First-principles data

Calculations on Hf3CuZn2 (P4/mmm) with MACE-MPA-0 (machine-learned potential) yield a VRH shear modulus G of 47.20 GPa, a Hill Young's modulus E_H of 124.1 GPa, an elastic constant C11 of 138.0 GPa, an elastic constant C12 of 95.72 GPa, an elastic constant C13 of 98.39 GPa and an elastic constant C33 of 142.8 GPa.

With DFT-PBEsol, we obtain for Te₄W₃ (P6₃/m) a density of states N(E) averaged over approximately E_F ± 0.4 eV of 0.568 states/eV per atom, a VRH shear modulus G of 47.36 GPa, a Hill Young's modulus E_H of 116.2 GPa, an elastic constant C11 of 117.2 GPa, an elastic constant C12 of 43.89 GPa and an elastic constant C13 of 41.18 GPa.